Relaxed structures from a DFT study of Ga on Si's site at the perfect screw dislocation in SiC (F-43m)

They can include metastable forms and reference structures, such as a clean host or a free molecule. Learned potentials proposed many of the starting structures, and made any amorphous part.

The defect in the dipole's cell (C288GaSi287, net moment 1 μB), relaxed in r2SCAN:
576
Lattice="16.3671 -15.1168 1.5399 15.8743 15.1168 -1.5401 0 0 12.3218" pbc="T T T"
Si 23.152 7.869 -0.743
C 10.64 7.191 -0.573
C 21.359 7.273 -0.584
Si 10.642 5.308 -0.522
Si 12.422 7.831 -0.466
Si 19.551 10.425 -0.457
C 14.235 4.708 -0.382
C 19.58 4.758 -0.433
Si 16.009 5.357 -0.375
C 16 7.244 -0.409
Si 17.779 7.89 -0.436
C 12.421 9.715 -0.437
C 17.771 9.779 -0.395
Si 14.194 10.364 -0.364
Si 14.262 2.822 -0.273
C 14.178 12.25 -0.251
Si 15.939 12.909 -0.219
C 10.921 -0.392 0.047
Si 31.341 0.304 0.025
Si 23.099 0.402 -0.034
C 15.882 14.795 -0.022
Si 4.424 0.37 0.069
C 19.741 -2.815 0.287
Si 10.874 -2.281 0.295
Si 21.513 -2.178 0.347
C 4.375 2.25 0.297
Si 27.687 2.777 0.331
C 25.906 2.112 0.423
C 9.126 -2.991 0.524
Si 6.148 2.872 0.501
C 23.395 -5.351 0.649
Si 9.093 -4.819 0.603
C 6.143 4.758 0.579
Si 24.061 5.341 0.701
C 24.063 7.228 0.743
C 7.283 -5.364 0.844
Si 7.937 5.345 0.81
C 7.942 7.235 0.763
Si 25.192 -4.759 0.871
C 25.206 -2.883 0.868
C 22.26 4.775 0.929
Si 9.735 7.837 0.921
Si 22.255 2.912 1.004
Si 20.462 7.905 0.992
C 20.46 9.796 1.038
Si 5.422 -2.136 1.146
C 8.27 -0.461 1.121
C 9.804 2.146 1.072
C 11.552 4.686 1.064
Si 13.331 5.328 1.132
Si 18.684 5.382 1.115
C 13.322 7.214 1.093
C 18.679 7.269 1.087
Si 15.1 7.861 1.132
Si 11.518 10.347 1.088
C 3.651 -2.8 1.204
Si 26.944 -2.273 1.2
C 20.49 2.246 1.219
Si 11.575 2.797 1.176
C 16.908 4.735 1.175
C 15.091 9.747 1.169
Si 16.866 10.397 1.171
C 15.163 2.193 1.306
Si 16.929 2.848 1.283
C 16.84 12.283 1.286
C 26.831 -0.39 1.479
C 18.746 -0.296 1.535
Si 9.947 0.267 1.461
Si 15.223 0.306 1.51
Si 20.481 0.355 1.457
C 13.471 -0.351 1.555
C 5.319 -0.256 1.578
Si 1.754 0.339 1.552
Si 28.649 0.272 1.557
Si 13.515 -2.237 1.745
C 15.411 -12.925 1.752
Si 17.177 -12.268 1.773
C 17.072 -2.837 1.762
Si 18.837 -2.182 1.774
C 28.601 2.157 1.817
Si 3.477 2.877 1.84
C 17.153 -10.382 1.878
Si 13.574 -9.797 1.919
Si 18.929 -9.736 1.938
Si 15.342 -7.26 1.918
C 15.329 -5.373 1.88
Si 17.104 -4.723 1.876
C 11.751 -2.89 1.851
C 11.791 -10.445 1.986
C 13.563 -7.909 1.955
C 18.919 -7.851 1.962
C 20.687 -5.329 2.003
Si 11.761 -4.774 1.957
C 22.376 -2.814 1.976
Si 8.18 -2.249 2.01
Si 9.982 -7.289 2.124
Si 20.701 -7.212 2.056
C 9.983 -5.41 2.123
Si 22.473 -4.694 2.113
Si 6.999 0.447 2.106
C 7.053 2.311 2.094
Si 24.984 2.795 2.102
C 24.978 4.689 2.17
Si 23.155 7.877 2.337
Si 6.376 -4.697 2.447
C 8.858 4.702 2.424
C 26.104 -5.397 2.455
C 6.385 -2.794 2.541
Ga 24.262 -2.301 2.482
Si 23.108 0.408 2.541
C 23.178 2.292 2.503
Si 8.859 2.809 2.491
Si 21.362 5.389 2.509
C 10.636 7.212 2.507
C 21.363 7.273 2.498
C 19.582 4.758 2.648
Si 10.644 5.321 2.558
Si 12.421 7.84 2.614
Si 17.778 7.888 2.644
C 12.414 9.726 2.644
Si 19.549 10.419 2.623
C 27.876 -2.886 2.735
C 14.231 4.703 2.698
Si 16.008 5.354 2.705
C 16 7.241 2.671
C 17.77 9.775 2.684
Si 14.19 10.37 2.717
Si 2.73 -2.176 2.81
Si 29.641 -2.237 2.843
C 12.48 2.16 2.779
C 17.829 2.224 2.844
Si 14.255 2.815 2.809
Si 19.595 2.874 2.757
C 14.167 12.258 2.83
Si 15.933 12.912 2.863
C 29.595 -0.351 3.044
C 21.423 -0.266 3.025
Si 12.533 0.279 3.044
Si 17.871 0.337 3.043
C 10.73 -0.375 3.132
C 2.632 -0.292 3.059
C 16.124 -0.322 3.077
Si 31.349 0.307 3.085
Si 4.367 0.361 3.142
C 15.87 14.798 3.062
Si 26.1 0.278 3.167
C 18.078 -12.891 3.291
Si 14.503 -12.304 3.326
C 14.414 -2.867 3.301
Si 16.176 -2.209 3.269
C 14.476 -10.415 3.434
Si 16.254 -9.763 3.427
C 18.008 -5.341 3.443
Si 14.435 -4.752 3.412
C 19.745 -2.803 3.386
Si 10.832 -2.252 3.375
Si 21.518 -2.149 3.418
C 4.373 2.252 3.378
Si 27.71 2.803 3.423
C 19.829 -10.355 3.486
C 16.242 -7.876 3.459
Si 12.668 -7.286 3.514
Si 18.021 -7.228 3.486
C 12.662 -5.402 3.483
Si 19.787 -4.693 3.5
C 25.938 2.163 3.529
Si 10.893 -9.81 3.573
Si 21.609 -9.721 3.623
C 10.887 -7.928 3.619
C 21.608 -7.838 3.63
C 9.044 -2.821 3.6
Si 6.137 2.928 3.592
C 23.403 -5.337 3.726
Si 9.063 -4.744 3.68
C 24.402 -0.259 3.69
C 6.139 4.788 3.666
Si 23.4 -7.23 3.783
Si 24.058 5.338 3.78
C 7.942 7.244 3.844
C 24.062 7.227 3.82
C 7.279 -5.347 3.925
Si 7.941 5.354 3.891
Si 25.216 -4.779 3.966
C 22.265 4.749 4.013
Si 9.735 7.842 4.015
C 25.295 -2.942 4.115
Si 22.268 2.862 4.102
C 11.546 4.676 4.142
Si 20.458 7.904 4.071
C 20.453 9.789 4.119
Si 5.424 -2.158 4.224
C 9.785 2.119 4.174
Si 13.328 5.323 4.211
Si 18.683 5.381 4.195
C 13.321 7.212 4.17
C 18.677 7.267 4.167
Si 15.1 7.86 4.21
C 15.093 9.748 4.246
Si 11.52 10.347 4.181
Si 16.868 10.398 4.25
C 3.651 -2.81 4.282
Si 27.02 -2.268 4.306
C 20.494 2.245 4.301
Si 11.565 2.783 4.262
C 16.908 4.735 4.254
C 15.163 2.193 4.383
Si 16.929 2.848 4.362
C 16.843 12.286 4.363
Si 20.538 0.365 4.533
C 13.469 -0.355 4.603
C 27.062 -0.379 4.578
C 5.26 -0.29 4.634
C 18.776 -0.287 4.614
Si 1.752 0.34 4.643
Si 15.219 0.305 4.572
Si 28.754 0.286 4.645
Si 6.98 0.419 4.621
Si 9.9 0.243 4.718
C 15.413 -12.923 4.829
C 17.076 -2.831 4.849
Si 13.511 -2.24 4.813
Si 17.179 -12.267 4.851
C 11.747 -2.896 4.908
Si 18.842 -2.173 4.862
C 28.629 2.169 4.899
Si 3.476 2.877 4.923
C 17.156 -10.38 4.958
Si 13.581 -9.787 5.002
Si 18.932 -9.733 5.018
C 13.568 -7.902 5.038
C 18.924 -7.847 5.042
Si 15.346 -7.255 5
C 15.333 -5.369 4.963
Si 11.759 -4.778 5.026
Si 17.108 -4.719 4.959
C 11.802 -10.428 5.072
Si 20.707 -7.209 5.135
C 20.7 -5.321 5.084
C 22.49 -2.805 5.09
Si 9.981 -7.29 5.186
C 9.98 -5.41 5.171
Si 22.489 -4.696 5.202
C 24.397 -0.419 5.229
C 7.043 2.243 5.152
Si 24.962 2.805 5.197
Si 8.173 -2.301 5.267
C 24.97 4.696 5.253
Si 23.152 7.87 5.417
Si 6.366 -4.71 5.535
Si 24.299 -2.277 5.487
C 8.849 4.695 5.501
C 26.103 -5.39 5.565
C 6.367 -2.822 5.643
C 8.263 -0.47 5.606
C 23.162 2.248 5.618
Si 8.839 2.801 5.568
Si 10.642 5.309 5.636
Si 21.358 5.394 5.58
C 10.641 7.194 5.583
C 21.36 7.273 5.574
C 19.581 4.758 5.727
Si 12.423 7.832 5.694
Si 17.779 7.89 5.724
C 12.422 9.717 5.723
Si 19.551 10.424 5.703
Si 19.593 2.873 5.835
C 14.235 4.707 5.778
Si 16.01 5.356 5.785
C 16.001 7.243 5.751
C 17.771 9.779 5.765
Si 14.196 10.366 5.797
C 27.889 -2.888 5.852
Si 2.735 -2.17 5.889
Si 29.647 -2.236 5.944
C 12.498 2.164 5.86
C 17.827 2.225 5.923
Si 14.262 2.821 5.888
C 14.182 12.251 5.913
Si 15.942 12.91 5.944
C 2.662 -0.286 6.144
C 21.376 -0.289 6.128
Si 12.616 0.279 6.121
Si 17.866 0.338 6.114
Si 26.047 0.254 6.078
C 15.886 14.796 6.14
C 10.921 -0.392 6.207
C 29.604 -0.35 6.16
C 16.109 -0.32 6.154
Si 31.351 0.309 6.187
Si 4.424 0.37 6.23
Si 23.083 0.438 6.191
Si 16.17 -2.206 6.349
C 18.077 -12.89 6.373
Si 14.517 -12.292 6.409
C 14.404 -2.861 6.381
C 14.486 -10.407 6.515
Si 16.26 -9.758 6.508
C 16.247 -7.873 6.539
C 18.014 -5.34 6.524
Si 14.431 -4.748 6.493
C 19.767 -2.808 6.464
Si 10.874 -2.28 6.456
Si 21.541 -2.157 6.517
C 4.375 2.25 6.458
Si 27.695 2.788 6.495
C 19.829 -10.354 6.568
Si 12.665 -7.28 6.595
Si 18.025 -7.226 6.566
C 12.655 -5.394 6.564
Si 19.794 -4.695 6.582
C 25.913 2.126 6.591
Si 10.888 -9.802 6.655
Si 21.608 -9.715 6.714
C 10.88 -7.912 6.7
C 21.608 -7.832 6.715
C 9.126 -2.991 6.684
Si 6.148 2.871 6.662
C 6.143 4.757 6.739
C 23.4 -5.336 6.815
Si 9.093 -4.819 6.763
Si 23.402 -7.23 6.869
Si 24.061 5.349 6.864
C 7.942 7.232 6.923
C 24.064 7.234 6.905
C 7.283 -5.364 7.004
Si 7.937 5.343 6.97
Si 25.186 -4.731 7.06
C 25.166 -2.804 7.148
C 22.258 4.789 7.092
Si 9.737 7.83 7.079
C 9.804 2.145 7.232
Si 22.255 2.933 7.175
C 11.552 4.684 7.221
C 18.68 7.269 7.248
Si 20.463 7.906 7.152
C 20.46 9.797 7.198
Si 11.52 10.342 7.249
Si 5.422 -2.136 7.306
C 8.27 -0.462 7.281
Si 11.575 2.796 7.335
C 16.909 4.736 7.335
Si 13.331 5.326 7.291
Si 18.684 5.382 7.275
C 13.323 7.213 7.252
Si 15.101 7.86 7.292
C 15.093 9.746 7.329
Si 16.867 10.396 7.332
C 3.651 -2.8 7.364
Si 26.961 -2.249 7.38
C 20.492 2.251 7.382
Si 16.93 2.849 7.444
C 16.842 12.283 7.447
C 15.163 2.194 7.466
C 26.867 -0.372 7.645
Si 9.946 0.267 7.621
Si 20.48 0.359 7.621
C 13.471 -0.351 7.716
C 5.318 -0.256 7.738
C 18.746 -0.293 7.697
Si 1.756 0.34 7.714
Si 15.223 0.308 7.67
Si 28.666 0.282 7.721
C 15.416 -12.921 7.914
Si 17.181 -12.265 7.935
C 17.078 -2.833 7.923
Si 13.514 -2.236 7.906
Si 18.845 -2.177 7.939
C 17.157 -10.378 8.039
C 15.333 -5.37 8.04
Si 17.108 -4.72 8.037
C 11.751 -2.888 8.012
C 28.607 2.164 7.979
Si 3.477 2.876 8.001
C 11.795 -10.438 8.147
Si 13.578 -9.792 8.08
Si 18.932 -9.732 8.099
C 13.566 -7.905 8.116
C 18.925 -7.845 8.124
Si 15.345 -7.257 8.079
Si 11.761 -4.773 8.118
Si 20.708 -7.205 8.219
C 20.704 -5.315 8.168
C 22.502 -2.788 8.197
Si 8.18 -2.249 8.171
Si 9.983 -7.285 8.285
C 9.983 -5.407 8.284
Si 22.496 -4.691 8.294
Si 6.998 0.446 8.266
C 7.053 2.31 8.255
Si 24.98 2.808 8.273
C 24.98 4.698 8.331
Si 23.155 7.879 8.499
C 26.108 -5.408 8.613
Si 6.377 -4.696 8.608
C 8.858 4.698 8.584
C 6.385 -2.794 8.701
Si 24.3 -2.247 8.731
Si 23.108 0.454 8.668
C 23.173 2.318 8.674
Si 8.858 2.806 8.651
Si 10.645 5.314 8.716
Si 21.36 5.396 8.673
C 10.639 7.2 8.663
C 21.362 7.278 8.66
C 19.581 4.761 8.809
C 15.999 7.24 8.832
Si 12.421 7.835 8.773
Si 17.778 7.888 8.805
C 12.417 9.72 8.802
C 17.77 9.775 8.845
Si 19.55 10.419 8.784
C 27.882 -2.89 8.9
C 12.48 2.161 8.94
Si 19.594 2.877 8.918
C 14.231 4.703 8.859
Si 16.007 5.354 8.866
Si 14.192 10.367 8.877
Si 2.731 -2.176 8.971
Si 29.645 -2.238 9.008
C 17.829 2.226 9.005
Si 14.254 2.815 8.969
C 14.172 12.255 8.99
Si 15.935 12.91 9.024
C 29.599 -0.352 9.207
C 2.632 -0.293 9.221
C 16.124 -0.321 9.238
C 21.431 -0.255 9.186
Si 12.532 0.279 9.205
Si 17.87 0.339 9.205
Si 31.35 0.307 9.249
C 15.869 14.796 9.225
C 10.729 -0.375 9.293
Si 26.07 0.267 9.307
Si 4.367 0.36 9.303
Si 16.175 -2.208 9.428
C 18.079 -12.891 9.453
Si 14.507 -12.299 9.488
C 14.414 -2.866 9.46
C 19.763 -2.799 9.541
Si 10.832 -2.252 9.536
C 4.372 2.25 9.54
C 14.479 -10.411 9.595
C 19.828 -10.357 9.647
Si 16.256 -9.761 9.588
C 16.244 -7.874 9.62
Si 18.023 -7.226 9.647
C 12.663 -5.401 9.643
C 18.012 -5.338 9.604
Si 14.435 -4.751 9.572
Si 21.539 -2.14 9.599
C 24.389 -0.459 9.634
Si 27.699 2.796 9.583
Si 10.894 -9.806 9.734
Si 12.669 -7.285 9.674
Si 19.792 -4.691 9.663
C 25.928 2.145 9.689
Si 21.608 -9.725 9.785
C 10.889 -7.925 9.78
C 21.606 -7.845 9.791
Si 9.063 -4.743 9.841
C 9.044 -2.82 9.761
Si 6.136 2.924 9.753
C 6.138 4.784 9.827
Si 23.398 -7.246 9.948
C 23.403 -5.363 9.894
Si 24.057 5.34 9.942
C 7.942 7.23 10.006
C 24.061 7.228 9.981
C 7.279 -5.345 10.086
Si 25.216 -4.822 10.131
Si 7.94 5.346 10.053
C 25.249 -2.993 10.193
C 22.262 4.756 10.179
Si 9.739 7.821 10.173
Si 20.458 7.905 10.234
C 9.784 2.118 10.336
Si 22.266 2.87 10.261
C 11.545 4.675 10.304
C 13.32 7.211 10.332
C 18.677 7.267 10.329
C 20.453 9.79 10.282
Si 11.519 10.335 10.338
C 3.652 -2.811 10.444
Si 5.424 -2.158 10.385
Si 11.565 2.782 10.424
C 16.907 4.735 10.416
Si 13.328 5.323 10.373
Si 18.682 5.382 10.357
Si 15.1 7.859 10.372
C 15.092 9.746 10.407
Si 16.868 10.397 10.411
Si 26.999 -2.287 10.454
C 15.162 2.193 10.544
C 20.493 2.249 10.462
Si 16.928 2.849 10.523
C 16.844 12.285 10.525
C 27.042 -0.397 10.719
Si 15.218 0.306 10.733
Si 20.539 0.369 10.693
C 13.469 -0.354 10.764
C 5.261 -0.291 10.796
C 18.777 -0.288 10.774
Si 1.751 0.339 10.805
Si 28.737 0.275 10.8
Si 6.98 0.419 10.783
Si 9.9 0.243 10.879
C 15.413 -12.923 10.991
Si 17.179 -12.268 11.013
C 17.074 -2.832 11.003
Si 13.51 -2.24 10.973
Si 18.84 -2.175 11.016
C 17.155 -10.382 11.119
C 15.332 -5.37 11.123
Si 17.106 -4.719 11.118
C 11.747 -2.895 11.069
C 28.621 2.16 11.058
Si 3.475 2.875 11.085
C 11.799 -10.434 11.232
Si 13.578 -9.79 11.162
Si 18.93 -9.736 11.179
C 13.566 -7.904 11.199
C 18.921 -7.851 11.203
Si 15.344 -7.256 11.16
C 20.694 -5.33 11.245
Si 11.759 -4.778 11.186
C 22.477 -2.823 11.249
Si 9.981 -7.29 11.347
Si 20.703 -7.216 11.297
C 9.98 -5.41 11.333
C 24.382 -0.482 11.309
C 7.043 2.242 11.314
Si 24.962 2.794 11.349
Si 22.482 -4.712 11.363
Si 8.173 -2.301 11.428
C 24.968 4.689 11.411
Si 24.299 -2.323 11.614
C 26.111 -5.428 11.714
Si 6.366 -4.71 11.697
Si 8.839 2.8 11.731
C 8.849 4.693 11.664
Si 21.358 5.393 11.743
C 6.367 -2.822 11.804
C 8.263 -0.471 11.768
C 23.164 2.23 11.77
C 27.886 -2.899 11.996
C 12.498 2.164 12.022
Si 19.591 2.873 11.996
Si 2.735 -2.171 12.05
Si 29.641 -2.244 12.097
C 17.825 2.224 12.084
Si 26.014 0.232 12.207
C 29.59 -0.357 12.318
C 2.662 -0.286 12.305
C 16.109 -0.321 12.314
C 21.379 -0.296 12.291
Si 12.615 0.279 12.283
Si 17.866 0.337 12.274
C 18.075 -12.892 12.534
C 14.404 -2.862 12.541
Si 16.169 -2.208 12.507
Si 14.51 -12.298 12.568
C 14.481 -10.412 12.676
C 19.827 -10.357 12.729
Si 16.256 -9.762 12.669
C 16.243 -7.877 12.7
Si 18.02 -7.231 12.727
C 12.654 -5.396 12.724
C 18.005 -5.345 12.683
Si 14.43 -4.75 12.653
Si 19.782 -4.701 12.739
Si 10.886 -9.807 12.814
Si 12.663 -7.283 12.755
Si 21.606 -9.719 12.875
C 10.879 -7.916 12.86
C 21.604 -7.839 12.875
Si 23.398 -7.238 13.028
